First-principles data

Within HSEsol, a 2D sheet of Bi2Sb4SeTe8 in C2/m (1 layer) is found to have an electron affinity of 4.34 eV.
Y3Au3Ag3In2Ga in Imm2 was studied in hybrid DFT (HSE06), where its formation energy equals -0.59 eV/atom.
Within DFT (r2SCAN), calcium at the yttrium position in Y2ScIn3Se6 in C2/m (1 in 6) (remark: doubtful) is found to have a substitution energy of 0.85 eV.
Within PBEsol+DMFT, the VSn2 (0001) surface in P6_422 (7.3 Å film) is found to have a largest lasting moment of a d shell in the paramagnet of 2.942 μB and a largest instantaneous moment of a d shell of 3.273 μB.